Simulation summary

[r²SCAN] niobium trialuminide (NbAl3) (I4/mmm, #139), one S atom captured by the Nb monovacancy, S next to 8 Al, including the vacancy's formation, S taken from S2 gas, removed Nb referred to the pure element (remark: not checked against measurements): solution energy (without zero-point energy) = 1.86 eV, solution energy (with zero-point energy) = 1.89 eV
[DD-RSH-CAM] inverse spinel zinc orthostannate (P4122, #91), molybdenum replacing zinc, on the 4a site with 6 O neighbours at a mean 2.13 Å (remark: a lower state may be missing; less sure for a partly filled d or f shell; the host's gap may be too wide): transition level above valence band (+4/+3) = 1.39 eV, transition level below conduction band (+4/+3) = 3.39 eV, transition level above valence band (+3/+2) = 2.21 eV, transition level below conduction band (+3/+2) = 2.56 eV, transition level above valence band (+2/+1) = 3.12 eV, transition level below conduction band (+2/+1) = 1.66 eV
[LAK on r2SCAN geometries] AlN:Te (P63mc, [Te] = 3.0×10²¹ cm⁻³, 6.25% of N sites), periodic array of neutral dopants, at the undoped r2SCAN lattice, no spin-orbit coupling (remark: not checked against measurements; the structure may be peculiar to so small a cell): calculated mean energy of the majority-spin Te p level in the gap (above the valence band edge) = 0.86 eV, calculated bottom of the majority-spin Te p level in the gap (above the valence band edge) = 0.54 eV, calculated top of the majority-spin Te p level in the gap (above the valence band edge) = 1.36 eV, filling of the majority-spin Te p level in the gap = 100 %, share on Te of the majority-spin Te p level in the gap = 47 %
[RPBE//r2SCAN+rVV10] (2×1)-reconstructed Si(001) slab with the remaining surface sites capped by Cl atoms, reaction F* + H* → HF(g) (recombinative desorption) at the two atoms of one dimer (Si-F and Si-H), 2.36 nm² cell (remark: r2SCAN+rVV10 missed its lab check on barriers; the saddle may be that of another motion): activation barrier = 2.58 eV, reverse barrier (from the adsorbed products) = 0.08 eV, overall barrier (largest rise from any state to a later one, desorption included) = 2.66 eV
[r2SCAN+rVV10] lone calcium atom on a free-standing one-layer 1H-WSe2 membrane with a top-side Se vacancy dimer, where it lands from above: Bader charge of Ca = 1.42 e, Hirshfeld moment of Ca = 0.01 μB, net spin moment = 2 μB, shortest Ca-W distance = 3.08 Å, shortest Ca-Se distance = 3.10 Å
[r2SCAN+rVV10] hydroxylated monoclinic HfO2(-111), with 2.3 terminal OH and 2.3 bridging OH per nm², band of the Mo-O stretch of O bonded to Mo (the higher in wavenumber of 2 such; one mode per cell) at the reacting site after the step O-H* + MoOCl4 → O-MoOCl3* + HCl, 1.3 nm² cell (remark: other bonds also changed, which the equation doesn't show; the product may have lower forms): mean length of the stretching bonds = 1.676 Å, Cartesian force constant between the bond's two atoms (along the bond) = 49.2 eV/Å²
[r2SCAN on HSE06 geometries] zircon-type hafnium orthosilicate, titanium replacing hafnium complexed with antisite silicon on the hafnium sublattice, charge +1, spin 1/2, about C1 symmetry, nucleus: O with 1 Si at 1.68 Å and 1 Hf at 2.16 Å, with the most spin (remark: in a test radical the isotropic part was over 25% off the all-electron value): isotropic ¹⁷O hyperfine coupling a = -86.2 MHz, axial ¹⁷O hyperfine coupling b (A∥ = a + 2b) = -104 MHz
[B3LYP-D4/C-PCM] third transition state for V–O bond cleavage in VO(OH)2-OVO(OH)2 (V2O5 cluster model) by HCl in water, 3 further explicit waters, etchant at 1 mol/L, its parts already together, a path on which the metal first binds the new group; at this point: V-O breaks: V-O distance (bond to the leaving group) = 2.685 Å, magnitude of the imaginary frequency = 47 cm-1